Simulation summary

r²SCAN ΔSCF on r²SCAN+rVV10 geometries run on α-cristobalite SiO2(101) with 4.9 single silanols per nm², C atom (in C13H17Hf; bonded to 3 H and Hf) of the adsorbed product of the step O-H* + Hf(MeCp)2Me(OMe) → O-Hf(MeCp)2Me* + MeOH, coverage 0.61 per nm² (remark: its lab check passed, but had no case like this; the product may have lower forms) finished: core-level C 1s binding energy (from the vacuum level of the adsorbate-free surface, calibrated to one measured line) = 288.78 eV